First-principles data

| compound | symmetry | system | theory | result |
|---|---|---|---|---|
| tetragonal Sc2Pd8Te | P4/mmm | Pd(Sc)^{0} defect, cell size N_atoms = 33 | r²SCAN | D(E) averaged from about 0.4 eV below to about 0.4 eV above E_F 0.437 states/eV per atom |
| tetragonal Ru5Ir4 | I4/mmm | (100) surface plane, t_film = 8.0 Å | GGA-PBEsol | WF 4.59 eV |